First-principles data

Compound	Symmetry	System	Method	Remark	Result
cubic PtAl	P213, cubic	freestanding 0.73-nm-thick (100)-oriented thin film, ordered adsorption of 4.2 H atoms per nm² on the upper surface of a film 6 atomic layers thick, both surfaces ending in Al/Pt and cut 0.92 Å above the next Al/Pt layer, current flow at 300 K along the in-plane <100> direction that conducts less	r²SCAN	not checked against measurements	Sharvin conductance per width G_Sh/W at a Fermi-level offset of -0.2 eV 3.20 G₀/nm; Sharvin conductance per width G_Sh/W at a Fermi-level offset of -0.1 eV 2.89 G₀/nm; Sharvin conductance per width G_Sh/W at a Fermi-level offset of +0.1 eV 4.12 G₀/nm; Sharvin conductance per width G_Sh/W at a Fermi-level offset of +0.2 eV 4.54 G₀/nm
tetragonal niobium phosphide	I41md, tetragonal	freestanding 0.67-nm-thick (100)-oriented thin film, 4 atomic planes, ordered array of 2.6 O adatoms per nm² on the upper surface, at 300 K, current flow in the [010] direction	PBEsol + non-self-consistent spin-orbit coupling on rescaled r²SCAN geometries	not checked against measurements; functionals differ widely on its moments	ballistic Landauer conductance per width 2.50 G₀/nm; conductance per unit cross-section in the ballistic limit 0.291 ×10¹⁵ S/m²; ballistic conductance per unit area relative to bulk 5.00; electrical conductivity normalized to the bulk value for the same constant relaxation time 2.69; ballistic conductance relative to the clean film along the same crystal direction 0.614